Calculated properties

With r2SCAN-L, we obtain for Y4ZnC2Bi (P-6m2) a DOS within ~0.4 eV of EF of 0.592 states/eV per atom.
With r²SCAN, we obtain for Ba3Au8Sn3 (P-1) a DOS within ~0.4 eV of EF of 0.394 states/eV per atom.